We ran r²SCAN+rVV10 on WCoNi₂ [Pmmm] (remark: not the ground state) and found that its N(E) within ~0.4 eV of EF is 0.896 states/eV per atom and its largest local magnetic moment (spin contribution) is 1.656 μB.
When cubic Mo₄GaSe₈ is calculated with PBE (remark: doubtful), the N(E) within ~0.4 eV of EF is 0.375 states/eV per atom and the degree of spin polarisation around EF is -25.04 %.
When NbMoS₃Se [P3m1] (under 6 GPa pressure) is calculated with LDA (VWN) (remark: doubtful), the N(E) within ~0.4 eV of EF is 0.359 states/eV per atom.
We ran PBEsol on HfMo₂N₃ [C2/m] (-1.6% [010] uniaxial strain) and found that its N(E) within ~0.4 eV of EF is 0.360 states/eV per atom.
When Sn₃MoSe₄Te₄ [P3m1] is calculated with rev-vdW-DF2, the N(E) within ~0.4 eV of EF is 0.511 states/eV per atom.
We ran GFN1-xTB (tight binding) on Ge₇C [P3m1] and found that its N(E) within ~0.4 eV of EF is 0.155 states/eV per atom, its elastic stiffness c11 is 97.61 GPa, its elastic stiffness c12 is 111.0 GPa, its elastic stiffness c13 is 56.00 GPa, its elastic stiffness c33 is 158.1 GPa and its elastic stiffness c44 is 24.53 GPa.
We ran r2SCAN on TaRuSi [Ima2] and found that its N(E) within ~0.4 eV of EF is 0.648 states/eV per atom.
We ran PBE on thiospinel CuTi₂S₄ (biaxial ε∥ = -1%, (001) plane) (remark: doubtful) and found that its N(E) within ~0.4 eV of EF is 0.475 states/eV per atom.